Experiment gives Ta2O5 (phase not stated) a band gap of 3.9 eV.
Task: estimate the PBE0@PBE result for orthorhombic tantalum(V) oxide (Ta2O5) (Cmmm).
Answer: theoretical E_gap 4.67 eV

Task: estimate the DFT (PBE) result for tetragonal Fe4Mn (I4/mmm) (remark: doubtful).
Answer: theoretical E_gap 0.00 eV

Task: estimate the DFT (r2SCAN) result for tetragonal BPd5 (I4/mmm).
Answer: theoretical E_gap 0.00 eV

Q: What does DFT (LDA) give for cubic PdPt3Sn4Ti4 (P-43m) (+6.75% shear strain between [110] and [001])?
A: The theoretical E_gap is 0.50 eV.